First-principles data

r²SCAN with HSE06 band edges run on AuGa in contact with 3C-SiC(110) (remark: this method failed its lab check) finished: E_c − E_F at the interface = 0.62 eV, E_F − E_v at the interface = 1.61 eV